Task: estimate the LDA result for the InSb (100) surface [P42/mnm, #136] (11.9 Å thin film) (remark: doubtful: it includes the strain energy of another functional's geometry).
Answer: surface energy per unit area 0.3 J/m²

Task: estimate the LDA result for the Mg2CdZnSe4 (010) surface [Cm, #8] (4.2 Å thin film) (remark: doubtful: it includes the strain energy of another functional's geometry).
Answer: surface energy per unit area 0.5 J/m²

Q: What does r²SCAN give for the BaAuAgGe2 (100) surface [I-4m2, #119] (9.1 Å thin film)?
A: The surface energy per unit area is 0.8 J/m².

Task: estimate the r²SCAN+SOC result for the (001) surface of Ti2Ge [I4/mmm] (7.1 Å film).
Answer: surface energy per unit area 1.6 J/m²

Q: What does HSE06 give for the YTaN2 (010) surface [Pnma, #62] (4.8 Å thin film) (remark: doubtful: it includes the strain energy of another functional's geometry)?
A: The surface energy per unit area is 2.1 J/m².

Task: estimate the r²SCAN+rVV10 result for the Ag2TeI4 (101) surface [I4/m, #87] (11.0 Å thin film) (remark: doubtful: it includes the strain energy of another functional's geometry).
Answer: surface energy per unit area 0.2 J/m²

Q: What does MACE-MPA-0 (machine-learned potential) give for the (11-20) surface of Sc4ZnC2Bi [P-6m2] (8.4 Å film)?
A: The surface energy per unit area is 1.2 J/m².

Task: estimate the r²SCAN result for the LaOH (110) surface [F-43m, #216] (7.9 Å thin film).
Answer: surface energy per unit area 0.8 J/m²

Q: What does PBEsol give for the (100) surface of Sr2CdO3 [Immm] (10.6 Å film)?
A: The surface energy per unit area is 1.3 J/m².

Task: estimate the WC result for the LaCoSb2 (101) surface [P4/nmm, #129] (11.9 Å thin film) (remark: doubtful: it includes the strain energy of another functional's geometry).
Answer: surface energy per unit area 1.0 J/m²

Task: estimate the PBEsol result for the La2AgSn2 (100) surface [P4/mbm, #127] (11.4 Å thin film).
Answer: surface energy per unit area 1.0 J/m²

Task: estimate the PET-OMAD-S (machine-learned potential) result for the Ti2TaIr (110) surface [P4/mmm, #123] (4.4 Å thin film).
Answer: surface energy per unit area 2.0 J/m²

Q: What does optB88-vdW give for the HfZr2N (100) surface [Immm, #71] (9.9 Å thin film) (remark: doubtful: it includes the strain energy of another functional's geometry)?
A: The surface energy per unit area is 2.3 J/m².

Task: estimate the PET-MAD-S 1.6 (machine-learned potential) result for the RuRhAlSi (110) surface [F-43m, #216] (8.3 Å thin film).
Answer: surface energy per unit area 2.0 J/m²

Q: What does HSEsol give for the Mg3La4Y (110) surface [P4/mmm, #123] (13.6 Å thin film) (remark: doubtful: it includes the strain energy of another functional's geometry)?
A: The surface energy per unit area is 0.9 J/m².

Task: estimate the rev-vdW-DF2 result for the Sc3TaNb2C6 (010) surface [C2/m, #12] (4.8 Å thin film) (remark: doubtful: it includes the strain energy of another functional's geometry).
Answer: surface energy per unit area 3.4 J/m²

Task: estimate the PBEsol result for the Sc6GeTe5 (100) surface [C2/m, #12] (10.0 Å thin film).
Answer: surface energy per unit area 1.0 J/m²

Q: What does mBEEF give for the AgGaSTe (010) surface [Cc, #9] (8.4 Å thin film) (remark: doubtful: it includes the strain energy of another functional's geometry)?
A: The surface energy per unit area is 0.3 J/m².

Q: What does HSE06 give for the Co3NiCu2 (11-20) surface [P-6m2, #187] (4.9 Å thin film) (remark: doubtful: it includes the strain energy of another functional's geometry)?
A: The surface energy per unit area is 1.5 J/m².

Task: estimate the PBEsol result for the Al5Si (10-10) surface [P-62m, #189] (4.2 Å thin film).
Answer: surface energy per unit area 1.1 J/m²

Q: What does r²SCAN give for the Zr4NiZn3 (110) surface [P4/mmm, #123] (11.5 Å thin film)?
A: The surface energy per unit area is 1.7 J/m².

Task: estimate the PET-OMat-S (machine-learned potential) result for the (010) surface of AuAsTe4 [C2/m] (6.3 Å film).
Answer: surface energy per unit area 0.2 J/m²

Q: What does r²SCAN give for the (10-11) surface of Mg4Au2In [R-3m] (11.9 Å film)?
A: The surface energy per unit area is 0.8 J/m².

Q: What does r²SCAN give for the BaMgF4 (010) surface [Cmcm, #63] (7.2 Å thin film)?
A: The surface energy per unit area is 0.3 J/m².